{"compound": "Ir4 Ni3 V2", "space_group": "C2/m, monoclinic", "system": "193Ir Mössbauer resonance", "method": "r2SCAN", "mean IS (vs. metallic Ir) [mm/s]": 1.08}
{"compound": "Y4Mg3Ni2", "space_group": "P2/m", "method": "r2SCAN", "remark": "metallic, and in good metals electrons carry most of the heat", "Pugh's ratio B/G": 2.01, "longitudinal sound velocity [km/s]": 4.43, "shear wave velocity [km/s]": 2.42, "mean acoustic wave velocity [km/s]": 2.70, "Debye temperature TD [K]": 279, "minimum lattice contribution to the thermal conductivity [W/m·K]": 0.62}